First-principles data

We ran PBEsol on a random distribution of Si on the W sublattice of W₂N (ditungsten nitride) [I4₁/amd] (6.2 defects per 100 lattice sites, i.e. 9% of the W sublattice) (remark: many defects may have changed form on relaxing) and found that its density of states at the Fermi level is 0.45 states/(eV atom).
When the reaction Al(C2H5)(EtCp)* → Al(C2H5)* + (EtCp)* on Al/Co-terminated CoAl(110) is calculated with optB88-vdW//rev-vdW-DF2 (remark: this method puts whole depositions too far uphill; the program warned about an electronic state), the reaction energy (each species adsorbed separately) is 0.02 eV.
When a vacant Lu site (Va_Lu) in Al₂Lu [Fd-3m] is calculated with r2SCAN + dilute-defect thermodynamics with r2SCAN vibrations (remark: this method missed its lab check on diffusion in compounds), the log10 of the equilibrium concentration per lattice site at 400 °C (stoichiometric crystal) is -14.2, the log10 of the equilibrium concentration per lattice site at 400 °C (0.2 at.% excess Al) is -8.2 and the log10 of the equilibrium concentration per lattice site at 400 °C (0.2 at.% excess Lu) is -20.2.
When the band of the skeletal bend at N bonded to two C and Si (mixed with the motion of the slab's own bonds; the higher in wavenumber of 2 such; one mode per cell) at the reacting site after the step Hf(NEtMe)4 → Hf(NEtMe)3* + NEtMe* on bare Si(100), with buckled dimers (p(2×2)) (1.2 nm² cell) is calculated with rev-vdW-DF2 (remark: not checked against measurements; the product may have lower forms; less sure, as it couples to atoms that were held), the infrared intensity (per cell, field normal to the surface) is 0.5 km/mol.
We ran r2SCAN+rVV10 on the reaction Na-O + H2O → Na-OH + H-O of one molecule with one Na-O bond in amorphous Na2Si2O5 (at one 2.33 Å bond picked as typical, with the attacked Na bonded to 5 O, and the leaving O to 1 Si and 3 Na at angles of 94°, 101° and 113° to the bond, at the transition state) (remark: a learned potential made the glass; other bonds change too; the attacked bond doesn't fully break) and found that its imaginary wavenumber with the rest of the glass held still is 214 cm-1, its distance from the attacked Na to the leaving O is 2.51 Å, its distance from the attacked Na to the molecule's O is 2.17 Å, its distance from the molecule's O to the transferred H is 2.51 Å and its distance from the leaving O to the transferred H is 0.97 Å.
We ran rev-vdW-DF2 on Si* on Al/Ni-terminated NiAl(110) and found that its shortest bond from adsorbate Si to surface Ni is 2.27 Å and its shortest bond from adsorbate Si to surface Al is 2.59 Å.
We ran LDA on r2SCAN+rVV10 geometries on an isolated slab with 8 metal-atom layers built from bulk ferroelectric Pca21 HfO₂ in the (101) orientation (biaxially strained by -1.5%, positive and negative faces capped with OH⁻ and H⁺ respectively, 1 of each per 35 Å² cell, polar axis [001]) (remark: not checked against measurements; sensitive to the arrangement of H) and found that its vacuum level at the polarization's positive face minus that at its negative face is 0.06 eV.
We ran B3LYP-D4/C-PCM with no outer waters on [Al(C₅H₈NO₄)(OH)(H₂O)₄]+ in water (octahedral, singlet, ligand bound by 1 carboxyl O, protonated at amine N; ligand, in any protonation state: L-glutamate) and found that its highest harmonic wavenumber is 3849 cm-1.
When Br_Te in free-standing monolayer 2H-MoTe₂ is calculated with rev-vdW-DF2 (remark: a carrier spreads over the cell; such values missed their lab check), the transition level above valence band (+1/0) is 0.79 eV, the transition level below conduction band (+1/0) is 0.32 eV and the transition level relative to the vacuum level (+1/0) is -4.29 eV.
When MoOCl₄(ads) → MoCl₄(ads) + O(ads) on Mo(321) at a H precoverage of 10.8 nm⁻² (A = 1.11 nm²) is calculated with harmonic transition-state theory on r2SCAN+rVV10//rev-vdW-DF2 (remark: the same calculation in rev-vdW-DF2 missed its lab check on clean surfaces' barriers; it may split as it lands; the barrier may be too high, as the path starts above the reactants' lowest state; the layer rearranges into a higher form than its reference, and a lower one may exist; may be too fast, as any rise to the separated fragments isn't counted; further bonds break past the saddle), the log10 of the forward rate constant in s⁻¹ (200 °C) is 8.8, the log10 of the forward rate constant in s⁻¹ (300 °C) is 9.5 and the log10 of the forward rate constant in s⁻¹ (400 °C) is 10.0.
When an Ga atom occupying an Ti site in amorphous Ti₄₂C₁₇N₄₁ (avg. over sites) is calculated with r²SCAN (remark: not checked against measurements; a learned potential made the glass; some hops differ from the host atom's; sites were chosen for an easy hop of the host's atom), the binding energy to a neighbouring Ti vacancy (positive if they attract) is 0.46 eV.
We ran r2SCAN on r2SCAN+rVV10 geometries on reacted MeCHO (turned into C2H6NO (with NH2 from the slab, on Si)) on β-Si3N4(0001) with 6.0 NH2 and 6.0 NH per nm² (coverage 0.67 per nm²) (remark: other products may be lower) and found that its shift of the vacuum level by the adsorbate (relative to the adsorbate-free surface) is 0.22 eV.
When the oxidative attack of H₂O₂ on the In–P bond of the In(OH)₂(H₂O)–PH₂ cluster model of InP in water (stepwise oxidation mechanism, 3 additional explicit waters, etchant concentration 1 mol/L) is calculated with LC-ωPBE-D3(BJ)/SMD//B3LYP-D4 (remark: this method missed its lab check; in ωB97M-V/SMD it lies below a neighboring minimum, so is no barrier from that side; includes the metal's uptake of water; the metal may hold too few waters), the Gibbs energy of the second transition state relative to the separated reactants (2 H transfers, 25 °C) is -310.5 kJ/mol.
When ABC-type thermal ALD of Ir on Ir(111) (A = IrCl₃, B = NH₃, C = H₂) (doses: 10 Pa for 2 s then 100 Pa for 10 s then 100 Pa for 10 s, with 5 s purges) is calculated with a mean-field microkinetic model on RPBE//rev-vdW-DF2 (worse than guessing on published processes) (remark: this model missed its lab check; unlimited, CVD-like growth from an endless supply of gas), the net Ir growth per cycle (300 °C) is 20 atoms/nm² and the net Ir growth per cycle (400 °C) is 960 atoms/nm².
We ran r2SCAN + Boltzmann transport with a constant mean free path on 6R-calcium disilicide (crystal structure from r2SCAN) (remark: not checked against measurements) and found that its transverse orbital magnetoresistance Δρ/ρ (averaged over three axes, with field times mean free path at 100 T nm) is 0.52 %, its transverse orbital magnetoresistance Δρ/ρ (averaged over three axes, with field times mean free path at 1000 T nm) is 29 %, its longitudinal orbital magnetoresistance Δρ/ρ (averaged over three axes, with field times mean free path at 100 T nm) is 0.12 % and its longitudinal orbital magnetoresistance Δρ/ρ (averaged over three axes, with field times mean free path at 1000 T nm) is 3.4 %.
We ran ωB97M-V//r2SCAN+rVV10 on GaMe3 adsorbed on fluorinated bixbyite Y2O3(111), with 3.1 bridging F per nm² (molecular adsorption, coverage 0.52 nm⁻²) (remark: not checked against measurements) and found that its adsorption energy (negative if bound) is -1.86 eV.